Calculated properties

With rev-vdW-DF2, we obtain for ScCl3 on Al/Sc-terminated Al3Sc(111) a closest Sc(ads)–Al(surf) contact of 2.86 Å, a closest Cl(ads)–Sc(surf) contact of 2.60 Å and a Sc–Cl bond length in the adsorbate of 2.49 Å.